Simulation summary

formula & symmetry & method & remark & result \\
\hline
rhombohedral AlCr₂V₂ & R3̄m & r2SCAN meta-GGA & - & mean Bader basin volume (V) 12.4 Å³; mean Bader basin volume (Cr) 15.0 Å³; mean Bader basin volume (Al) 12.7 Å³ \\
monoclinic GaHPo & Cm & r2SCAN+rVV10 & - & volume 27 Å³ per atom \\
orthorhombic CuBaF₄ & Cmc2₁ & r2SCAN meta-GGA & - & elastic constant (C44) 17.2 GPa; elastic constant (C55) 33.6 GPa; elastic constant (C66) 21.6 GPa \\
tetragonal NiSr₂O₃F & I4mm & r2SCAN meta-GGA & - & mean spins with what they induce (Ni) 1 μB \\
orthorhombic AmZnCsTe₃ & Cmcm & r2SCAN+rVV10 & - & sizes of spin moments (with spin-orbit coupling, Am) 6.00 μB \\
monoclinic Rh₂NiCr₂ & C2/m & r2SCAN meta-GGA & - & states at the Fermi level per eV per atom of its element (Cr 3d) 0.63; states at the Fermi level per eV per atom of its element (Ni 3d) 0.61; states at the Fermi level per eV per atom of its element (Rh 4d) 0.60 \\
La4SiPTe2 & P2/m & r2SCAN+rVV10 & - & unscreened plasma energy of free electrons 3.03 eV; least unscreened plasma energy over polarisations 2.77 eV; lowest plasmon 0.85 eV; width of clear window above plasmon 0.00 eV; sunlight absorbed by an opaque piece 67 %; daylight through a 10 nm film 53 % \\
orthorhombic TaTi₂C₃ & Pnma & r2SCAN meta-GGA & - & states at the Fermi level per eV per atom of its element (Ti 3d) 0.37; states at the Fermi level per eV per atom of its element (Ta 5d) 0.30; states at the Fermi level per eV per atom of its element (C 2p) 0.14 \\
monoclinic Zn₂Sr₅Ba₄ & P2/m & r2SCAN meta-GGA & - & volume 52 Å³ per atom \\
orthorhombic Ga₂LaCa & Amm2 & r2SCAN meta-GGA & - & permittivity at 633 nm (ε1) 3.0; permittivity at 633 nm (ε2) 19 \\
γ-Ni₃Mo & - & r2SCAN meta-GGA & metallic, and in good metals electrons carry most of the heat & electronic thermal conductivity by Wiedemann Franz at 300 K 34 W/(m K); bulk over shear modulus 2.62; longitudinal sound speed 6.28 km/s; transverse sound speed 3.16 km/s; mean sound speed 3.54 km/s; Debye temperature 467 K; minimum lattice thermal conductivity 1.4 W/(m K) \\
TlAcW2O8 & C2/c & r2SCAN shifted to the HSE06 gap & - & onset of direct absorption at 1 per μm 5.13 eV; calculated onset above band gap 0.21 eV; onset of direct absorption at 10 per μm 5.25 eV; direct absorption at 589 nm 0.00 per μm; efficiency of an ideal solar cell 0.5 μm thick by direct absorption 0.0 % \\